Within DD-PBE0, C substituting for Si at the Σ3 (111)[1-10] symmetric tilt grain boundary in diamond-cubic Si (charge 0, one solute atom per 1.16 nm²) (remark: not checked against measurements) is found to have a segregation energy from a substitutional site in bulk Si (negative if bound) (most stable site) of 0.16 eV.